Computed values

* SrCaSn2O6 (space group Pmn2_1), Na incorporated on the Ca sublattice, 1 in 4: hybrid DFT (HSE06) (remark: doubtful: the moment doesn't fit the electron count, so bands are partly filled on this k-mesh) calculated max. energy gap near E_F 3.662 eV, calculated ε(lowest unoccupied) − ε(highest occupied) 0.000 eV, net spin magnetisation per cell 0.500 μB, largest local magnetic moment (spin contribution) 0.045 μB